We ran DFT (PBE) on K2SiAs2 (space group Ibam) and found that its average volume per atom is 30.5 A^3/atom. When Ca2NiTcO6 (space group P21/c) is calculated with r2SCAN+U, the largest site-resolved magnetic moment is 1.66 μB, the magnetization is 0.10 T, the magnitude of the spin polarization at the Fermi level is 100 % and the energy of the lowest non-ferromagnetic order relative to the ferromagnetic state is -20 meV per magnetic atom.